Calculated properties

- Si(100)-(2×1), with one H on each dimer atom, etch step (*Si)2(*SiH)SiCl + HCl(g) → (*Si)(*SiH)SiCl2 + *SiH (HCl breaking the Si-Si back bond), 1.18 nm² cell: r2SCAN+rVV10 (remark: this method missed its lab check on barriers; other bonds change too) E(TS) − E(adsorbed state) 1.50 eV, ΔETS (relative to the separated reactants) 1.31 eV, energy barrier for the back reaction 1.44 eV, overall barrier height, max(Ej − Ei) for state j after state i 1.50 eV
- aqueous-phase process H3PO4 + Si(OH)2(NHSiH3)2 → SiH3(NH2) + Si(OH)2(NHSiH3)(OP(O)(OH)2), 1 molar in pure water, molecules treated as undissociated, explicit solvent omitted: r2SCAN-D4/SMD//B3LYP-D4 (remark: checked against only a few measurements) ΔrG(25 °C) -33.1 kJ mol⁻¹
- rutile SnO2 (P42/mnm), P on Sn's site, charge +1, no free-carrier scattering, 1e20 defects/cm³: PBEsol (partly with r2SCAN force constants) + T-matrix and Boltzmann transport (remark: the same calculation in r2SCAN missed its lab check on dopants that give free carriers; the defect's scattering is probably a little low) κ_lat perpendicular to c at 300 K 26.0 W/m-K, phonon thermal conductivity parallel to the c-axis at T = 300 K 36.8 W/m-K
- Si–Tc pair (neutral atoms, isolated), most stable electronic state found, E = 0 for the dissociated atoms: scalar-relativistic r2SCAN (remark: not checked against measurements; r2SCAN's free Tc atom has a configuration that isn't the lowest in CCSD(T)) energy relative to the separated atoms at R = 1.5 Å 7.221 eV, energy relative to the separated atoms at R = 1.6 Å 2.760 eV, energy relative to the separated atoms at R = 1.8 Å -1.942 eV, energy relative to the separated atoms at R = 2 Å -3.605 eV
- amorphous InGaZnO4 of low density (5.24 g/cm³), Zn atom (bonded to 3 O; to 4 O without the defect; 2.18 Å from the defect) at an O vacancy (charge 0; the missing O was bonded to 2 Ga and 1 Zn; nearest metals Ga at 1.4 Å, Ga at 1.6 Å, Zn at 2.2 Å, Ga at 3.3 Å and In at 3.3 Å): HSE06 on r2SCAN geometries (remark: such values missed their lab check; a learned potential made the glass) zinc-67 quadrupolar coupling C_Q 46.4 MHz
- gaseous Nb(NtBu)(OH), name: (tert-butylimido)(hydroxo)niobium: ωB97M-V//ωB97X-D3(BJ) (remark: not checked against measurements; a ground state's spin is unsure) ionisation energy (vertical) 6.52 eV, adiabatic ionization energy 6.27 eV, vertical electron affinity 0.75 eV, adiabatic EA 0.87 eV, vertical detachment energy of the anion 1.13 eV
- W(110) (clean surface), reaction HfCl4 → HfCl3* + Cl* at a full inhibitor layer of (dimethylamino)dimethyl(octyl)silane (bound by SiMe2(nOct)(NMe2) → SiC11H26N* + CH3*; 1.3 per nm²), less one molecule per cell,, A = 1.48 nm² per cell: r2SCAN+rVV10 Bader charge on the reacting W atom in the transition state 0.16 e, Bader charge on the reacting Hf atom in the transition state 1.85 e, Bader charge on the reacting Cl atom in the transition state -0.64 e
- a-WO3 with 4.1 OH/nm² (W native oxide model), reaction Hf(MeCp)2Me(OMe) → Hf(MeCp)2(OMe)* + Me* (Hf(MeCp)2Me(OMe) = methoxo(methyl)bis(methylcyclopentadienyl)hafnium), A = 1.46 nm² per cell: r2SCAN+rVV10 (remark: one patch of a glass that a learned potential made) product-state length of the newly formed Hf–O bond 2.06 Å, product-state length of the newly formed C–W bond 2.15 Å